Compound  Symmetry  System  Functional  net magnetic moment μ [μB per atom]
monoclinic CFe2Sc2Sn2 (010) surface  C2/m  5.1 Å film  GGA-PBEsol  0.33